Calculated properties

1. Cs2HfAt6 (space group Fm-3m, cubic): r2SCAN+rVV10 VB1–VB2 splitting 0.00 eV
2. CaSc2HfO6 (space group R3, rhombohedral): r2SCAN VB1–VB2 splitting 0.06 eV
3. C11H12O5S (space group P-1, triclinic): r2SCAN+rVV10 VB1–VB2 splitting 0.07 eV
4. KBeP3O9 (space group P212121): r2SCAN VB1–VB2 splitting 0.00 eV
5. Mg2PbBi2 (space group P-3m1, trigonal): r2SCAN+rVV10 VB1–VB2 splitting 0.11 eV
6. bismuth phosphate (space group I41/amd, tetragonal): r2SCAN VB1–VB2 splitting 0.00 eV
7. Cd2Ta2O7 (space group Fd-3m): r2SCAN VB1–VB2 splitting 0.00 eV
8. C9H15N3O6S (space group P-1, triclinic): r2SCAN+rVV10 VB1–VB2 splitting 0.06 eV